r²SCAN predicts that ScLiIn2 (space group P4/mmm) has a cell volume per atom of 21.1 Å^3/atom. r²SCAN gives RbInI4O12 (space group C2, #5) ((001) biaxial strain, ε = +1%) a cell volume per atom of 17.4 Å^3/atom. GGA-PBEsol gives La2Ir3CuZn4 intermetallic (space group P-4m2, #115) a formation energy from the elements of -0.36 eV atom⁻¹. GGA-PBEsol gives InGa6Sb3As4 (space group R3m, #160) a formation energy from the elements of -0.16 eV atom⁻¹. r²SCAN gives the calcium mercury arsenide CaHgAs (space group P63/mmc, #194) a density of electronic states g(E) within roughly 0.2 eV on either side of the Fermi level of 0.392 states/eV per atom. DD-PBE0 predicts that NaLiGeTeO6 (space group R3, #146) has a theoretical smallest valence-to-conduction band gap at the same k-point of 6.812 eV and a median of the optical transition energies of 13.52 eV. PET-OMat-S (machine-learned potential) predicts that the scandium gallium carbide ScGa3C3 (space group P63/mmc, #194) has a cell volume per atom of 12.3 Å^3/atom. PET-OMat-S (machine-learned potential) gives Mn4NiIn5 intermetallic (space group P4/mmm, #123) a G_VRH of 36.58 GPa, an E_Hill of 92.97 GPa, a stiffness matrix element C11 of 112.6 GPa, a stiffness matrix element C12 of 37.06 GPa, a stiffness matrix element C13 of 54.82 GPa and a stiffness matrix element C33 of 89.71 GPa.